Computed values

Au2AgSn (P4/mmm), neutral Au-on-Ag antisite, 32-atom cell, from the pure elements by r²SCAN → defect formation energy 0.1 eV
orthorhombic MnPt3O6 (#65), neutral interstitial O, vs. pure elements, 30 atoms/cell by r2SCAN+rVV10 (remark: not the ground state) → defect formation energy 2.5 eV
tetragonal ordered NbW0.5Mo0.5 (#123), neutral Nb vacancy, vs. pure elements, 32 atoms/cell by r2SCAN+SOC → defect formation energy 4.9 eV
trigonal KNiRhCl6 (#149), neutral Cl vacancy, vs. pure elements, 27 atoms/cell by HSE (remark: doubtful: it includes the strain energy of another functional's geometry) → defect formation energy 2.1 eV
monoclinic Ba2CN2BrI (#8), neutral antisite C on the Br sublattice, vs. pure elements, 28 atoms/cell by r²SCAN → defect formation energy 7.9 eV
In5GaTeSe5, neutral In vacancy (site 3 of 5) in a sheet, vs. pure elements, 36 atoms/cell by BEEF-vdW (remark: doubtful: it includes the strain energy of another functional's geometry) → defect formation energy 2.3 eV
orthorhombic ordered Ga0.6Al0.4P0.8Sb0.2 (#44), neutral antisite P on the Ga sublattice (site 1 of 3), vs. pure elements, 50 atoms/cell by HSE → defect formation energy 3.2 eV
trigonal PbPoMnO6 (#149), neutral O vacancy, vs. pure elements, 27 atoms/cell by TM (remark: doubtful: it includes the strain energy of another functional's geometry) → defect formation energy 1.1 eV
hexagonal ordered Mn5Ge1.5Si1.5 (#189), neutral N interstitial defect, vs. pure elements, 32 atoms/cell by GGA-PBEsol → defect formation energy -1.8 eV
monoclinic Ba2Cu2SSe2 (#12), neutral antisite S on the Se sublattice, vs. pure elements, 28 atoms/cell by r²SCAN → defect formation energy -0.1 eV
rhombohedral ordered In0.2Ga0.8P0.4Sb0.6 (#160), neutral Sb vacancy (site 1 of 3), vs. pure elements, 30 atoms/cell by MS0 (remark: doubtful: it includes the strain energy of another functional's geometry) → defect formation energy 3.0 eV
monoclinic HgZn5Se3Te3 (#8), neutral Se vacancy (next to 2 Hg and 2 Zn), vs. pure elements, 36 atoms/cell by vdW-DF-cx (remark: doubtful: it includes the strain energy of another functional's geometry) → defect formation energy 2.6 eV
hexagonal Mg15Mn (#187), neutral Mg vacancy (site 3 of 5), 48-atom simulation cell, Mg-rich chemical potentials by SevenNet-l3i5 (machine-learned potential) → defect formation energy 0.7 eV
tetragonal MnPt12In3 (#123), neutral In vacancy (site 1 of 2), vs. pure elements, 32 atoms/cell by SevenNet-l3i5 (machine-learned potential) → defect formation energy 2.4 eV
trigonal Ba3Sc2NbO9 (#164), neutral Sc vacancy, vs. pure elements, 30 atoms/cell by AM05 (remark: doubtful: it includes the strain energy of another functional's geometry) → defect formation energy 14.2 eV
trigonal ordered Si0.5Sn0.5 (#156), neutral Sn vacancy (site 3 of 4), 32-atom simulation cell, Sn-rich chemical potentials by r²SCAN → defect formation energy 2.3 eV